* trigonal UCu2As2 (space group P-3m1): LDA+U total magnetic moment per atom 0.40 Bohr magnetons per atom
* tetragonal Ba2PrRuO6 (space group P4/mmm): HSE06 hybrid DFT total magnetic moment per atom 0.30 Bohr magnetons per atom
* MnFe3Ni8 (space group Fmmm): WC total magnetic moment per atom 1.35 Bohr magnetons per atom
* hexagonal gadolinium oxide (space group P-3m1), +0.5% isotropic strain within the (10-10) plane: HSE06 hybrid DFT total magnetic moment per atom 2.80 Bohr magnetons per atom
* tetragonal FeRh2In (space group P4/mmm), 120-degree spiral spin configuration: DFT-LDA total magnetic moment per atom 0.00 Bohr magnetons per atom
* CeFe2Zn3 (space group P6/mmm): r²SCAN+SOC (remark: doubtful) total magnetic moment per atom 0.00 Bohr magnetons per atom
* FeCoPd4Ni10 (space group C2/m), +1% uniaxial strain along [010]: HSE06 hybrid DFT total magnetic moment per atom 0.91 Bohr magnetons per atom
* CsTmS2 (space group R-3m), -1% biaxial strain in the (0001) plane: DFT (PBEsol) total magnetic moment per atom 0.50 Bohr magnetons per atom
* monoclinic Ag2Ni2TeO6 (space group C2/m): HSE06 hybrid DFT total magnetic moment per atom 0.36 Bohr magnetons per atom
* monoclinic Co3Ni4Pt (space group P2/m): HSE06 hybrid DFT total magnetic moment per atom 1.18 Bohr magnetons per atom
* cubic Fe4Ir8In3Ga (space group Pm-3m): AM05 total magnetic moment per atom 1.05 Bohr magnetons per atom
* tetragonal ErPdAs2 (space group P4/nmm), in the unit cell of UPdAs2: HSE06 hybrid DFT total magnetic moment per atom 0.62 Bohr magnetons per atom
* cubic SrCaFePbO6 (space group F-43m): LDA+U total magnetic moment per atom 0.40 Bohr magnetons per atom
* tetragonal ErRhIn5 (space group P4/mmm): r2SCAN meta-GGA total magnetic moment per atom 0.36 Bohr magnetons per atom
* NbFe3 (space group Pm-3m): DFT (PBEsol) total magnetic moment per atom 0.71 Bohr magnetons per atom
* rhombohedral Fe2Ir2Pd3 (space group R3m): DFT (PBEsol) total magnetic moment per atom 0.83 Bohr magnetons per atom